At the r2SCAN+rVV10 level, PbReO4I (space group R3) shows a magnetic moment per atom of 0.00 μB/atom.